Simulation summary

Formula & Symmetry & System & Method & Remark & Result \\
\hline
Sc2Ni4AlSi3 & P-4m2, tetragonal & - & r²SCAN & - & volume per atom 14 Å³/atom \\
RbPaF6 & Cmme, orthorhombic & at 2.5 GPa & r²SCAN & doubtful & orientationally averaged effective hole mass (harmonic average) 4.137 m_e \\
Sn2HfPbO6 & P4mm, tetragonal & - & r²SCAN & doubtful & orientationally averaged effective hole mass (harmonic average) 0.767 m_e \\
WMo2S2Se2Te2 & P3m1, trigonal & -3% biaxial strain in the (0001) plane, other dimensions held & TASK & doubtful: the gap is so narrow that the bands may be crossed or inverted & calculated smallest direct gap 0.640 eV \\